Computed values

Formula & Space group & Case & Method & Remark & Result \\
\hline
monoclinic HfO2 & - & Cu_i–Ca_Hf center, minimum-energy configuration at every charge state & r2SCAN meta-GGA & the supercell may bias an open shell's anisotropy; not checked against measurements & slope of the defect formation energy versus biaxial strain in the (001) plane (tensile positive) for charge state 0 -226 meV/%; formation energy change per unit tensile strain under [100] uniaxial stress, defect charge 0 -134 meV/% \\
monoclinic ZrO2 & - & Si_Zr–N_O center, minimum-energy configuration at every charge state & DD-r²SCAN & the supercell may bias an open shell's anisotropy; not checked against measurements & formation energy shift per percent of tensile biaxial (001) strain, q = +2, at E_F = E_V 76 meV/%; strain derivative of the defect formation energy under uniaxial tension along [100], charge state +2, Fermi level at the VBM 70 meV/% \\
θ-Al2O3 & - & H_i–Hf_Al center, minimum-energy configuration at every charge state & DD-r²SCAN & the supercell may bias an open shell's anisotropy; not checked against measurements & formation energy shift per percent of tensile biaxial (001) strain, q = -1, at E_F = E_V -287 meV/%; strain derivative of the defect formation energy under uniaxial tension along [100], charge state -1, Fermi level at the VBM -60 meV/% \\
beta-Ga2O3 & - & Zn_Ga–Li_Ga center, minimum-energy configuration at every charge state & HSE06 hybrid DFT & the supercell may bias an open shell's anisotropy; not checked against measurements & slope of the defect formation energy versus biaxial strain in the (001) plane (tensile positive) for charge state 0 -249 meV/%; formation energy change per unit tensile strain under [100] uniaxial stress, defect charge 0 -158 meV/% \\
cubic MgO & Fm-3m, No. 225 & Ti_Mg–F_O center, minimum-energy configuration at every charge state & HSE06 hybrid DFT & the pair may not be bound; the supercell may bias an open shell's anisotropy; not checked against measurements & min. slope of formation energy vs. (001) biaxial tensile strain across orientational variants of the defect, q = +2, E_F = VBM -104 meV/%; maximum dE_f/dε over defect orientations for biaxial tensile strain in the (001) plane, q = +2, E_F at the VBM -74 meV/%; dE_f/dε for uniaxial stress ∥ [110] (ε > 0 in tension, q = +2, E_F = E_VBM, min. over orientations) -50 meV/%; max. dE_f/dε over orientations (uniaxial stress ∥ [110], tensile ε > 0, q = +2, E_F = E_VBM) -35 meV/% \\
CaF2 & Fm-3m & Y on Ca's site next to a vacancy of Ca, in its lowest form at each charge & HSE06 hybrid DFT & the supercell may bias an open shell's anisotropy; not checked against measurements & biaxial strain coefficient of the defect formation energy ((001) plane, tensile positive), lowest value over all orientations, charge state 0 -98 meV/%; max. slope of formation energy vs. (001) biaxial tensile strain across orientational variants of the defect, charge 0 -22 meV/%; minimum ∂E_form/∂ε over orientations, uniaxial tension along [110] with lateral relaxation, charge state 0 -26 meV/%; strain derivative of the defect formation energy for uniaxial stress along [110] (tensile strain positive), charge state 0, maximum over defect orientations -3 meV/% \\
hexagonal La2O3 & P-3m1 & Hf on La's site next to Y on La's site, in its lowest form at each charge & r2SCAN meta-GGA & the supercell may bias an open shell's anisotropy; not checked against measurements & slope of the defect formation energy versus biaxial strain in the (001) plane (tensile positive) for charge state 0 195 meV/%; minimum ∂E_form/∂ε over orientations, uniaxial tension along [100] with lateral relaxation, charge state 0 7 meV/%; strain derivative of the defect formation energy for uniaxial stress along [100] (tensile strain positive), charge state 0, maximum over defect orientations 53 meV/% \\
β-Si3N4 & P63/m & Al on Si's site next to C on N's site, in its lowest form at each charge & HSE06 hybrid DFT & the pair may not be bound; the supercell may bias an open shell's anisotropy; not checked against measurements & formation energy shift per percent of tensile biaxial (001) strain, q = -1, at E_F = E_V -166 meV/%; dE_f/dε for uniaxial stress ∥ [100] (ε > 0 in tension, q = -1, E_F = E_VBM, min. over orientations) -58 meV/%; max. dE_f/dε over orientations (uniaxial stress ∥ [100], tensile ε > 0, q = -1, E_F = E_VBM) -35 meV/% \\
alpha-quartz SiO2 & - & S_O–S_O center, minimum-energy configuration at every charge state & DD-r²SCAN & the supercell may bias an open shell's anisotropy; not checked against measurements & formation energy shift per percent of tensile biaxial (001) strain, q = +1, at E_F = E_V -128 meV/%; dE_f/dε for uniaxial stress ∥ [100] (ε > 0 in tension, q = +1, E_F = E_VBM, min. over orientations) -57 meV/%; max. dE_f/dε over orientations (uniaxial stress ∥ [100], tensile ε > 0, q = +1, E_F = E_VBM) -50 meV/% \\
tetragonal GeO2 & - & Au_Ge, minimum-energy configuration at every charge state & HSE06 hybrid DFT & the supercell may bias an open shell's anisotropy; not checked against measurements & formation energy shift per percent of tensile biaxial (001) strain, q = -1, at E_F = E_V -184 meV/%; strain derivative of the defect formation energy under uniaxial tension along [100], charge state -1, Fermi level at the VBM -51 meV/% \\
rutile SnO2 & P42/mnm & Tc on Sn's site, in its lowest form at each charge & r2SCAN meta-GGA & the supercell may bias an open shell's anisotropy; not checked against measurements & formation energy shift per percent of tensile biaxial (001) strain, q = +1, at E_F = E_V 83 meV/%; strain derivative of the defect formation energy under uniaxial tension along [100], charge state +1, Fermi level at the VBM 17 meV/% \\
ordered Hf0.5Zr0.5O2 & Pc, No. 7 & Ta_Hf–Mg_Hf center, chemically ordered alloy, most stable configuration at every charge state & HSE06 hybrid DFT & the supercell may bias an open shell's anisotropy; not checked against measurements & formation energy shift per percent of tensile biaxial (001) strain, q = -2, at E_F = E_V 13 meV/%; strain derivative of the defect formation energy under uniaxial tension along [100], charge state -2, Fermi level at the VBM 46 meV/% \\
cubic Y2O3 & - & v_O–Zr_Y center, minimum-energy configuration at every charge state & HSE06 hybrid DFT & the supercell may bias an open shell's anisotropy; not checked against measurements & biaxial strain coefficient of the defect formation energy ((001) plane, tensile positive), lowest value over all orientations, charge state 0 22 meV/%; max. slope of formation energy vs. (001) biaxial tensile strain across orientational variants of the defect, charge 0 35 meV/%; minimum ∂E_form/∂ε over orientations, uniaxial tension along [110] with lateral relaxation, charge state 0 -9 meV/%; strain derivative of the defect formation energy for uniaxial stress along [110] (tensile strain positive), charge state 0, maximum over defect orientations 37 meV/% \\
bixbyite In2O3 & Ia-3, No. 206 & Sn_In–C_O center, minimum-energy configuration at every charge state & DD-r²SCAN & the pair may not be bound; the supercell may bias an open shell's anisotropy; not checked against measurements & min. slope of formation energy vs. (001) biaxial tensile strain across orientational variants of the defect, q = +2, E_F = VBM -133 meV/%; maximum dE_f/dε over defect orientations for biaxial tensile strain in the (001) plane, q = +2, E_F at the VBM 61 meV/%; dE_f/dε for uniaxial stress ∥ [110] (ε > 0 in tension, q = +2, E_F = E_VBM, min. over orientations) -86 meV/%; max. dE_f/dε over orientations (uniaxial stress ∥ [110], tensile ε > 0, q = +2, E_F = E_VBM) 76 meV/% \\
hafnon (HfSiO4) & - & Si_Hf–F_O center, minimum-energy configuration at every charge state & r2SCAN meta-GGA & the supercell may bias an open shell's anisotropy; not checked against measurements & slope of the defect formation energy versus biaxial strain in the (001) plane (tensile positive) for charge state 0 -1 meV/%; minimum ∂E_form/∂ε over orientations, uniaxial tension along [100] with lateral relaxation, charge state 0 -39 meV/%; strain derivative of the defect formation energy for uniaxial stress along [100] (tensile strain positive), charge state 0, maximum over defect orientations 38 meV/% \\
zircon (ZrSiO4) & - & F_O–Al_Si center, minimum-energy configuration at every charge state & r2SCAN meta-GGA & the supercell may bias an open shell's anisotropy; not checked against measurements & formation energy shift per percent of tensile biaxial (001) strain, q = -1, at E_F = E_V -127 meV/%; dE_f/dε for uniaxial stress ∥ [100] (ε > 0 in tension, q = -1, E_F = E_VBM, min. over orientations) -82 meV/%; max. dE_f/dε over orientations (uniaxial stress ∥ [100], tensile ε > 0, q = -1, E_F = E_VBM) -39 meV/% \\